First-principles data

added helium atom in amorphous W₂N, in one cell, at the most stable site, with nearby atoms N 2.17, N 2.31, N 2.31, N 2.42, W 2.69, W 2.87, W 2.93, W 2.96, W 3.02, W 3.05, W 3.06, W 3.11 Å away; r2SCAN (remark: a learned potential made the glass); He vibrational frequency (frozen host, lowest of three modes): 302 cm^-1; partial-Hessian vibrational frequency (only the He atom displaced, middle of three modes): 403 cm^-1; frequency of the highest of three localized He vibrations with the host held fixed: 609 cm^-1
added helium atom in amorphous Ti₃₇Al₂₇C₃₆, in one cell, at the highest saddle of the easiest endless path, with nearby atoms Ti 1.82, Al 2.17, Al 2.36 Å away; r2SCAN (remark: a learned potential made the glass; no mode is imaginary here, as the unstable one also moves the host); He vibrational frequency (frozen host, lowest of three modes): 244 cm^-1; partial-Hessian vibrational frequency (only the He atom displaced, middle of three modes): 472 cm^-1; frequency of the highest of three localized He vibrations with the host held fixed: 698 cm^-1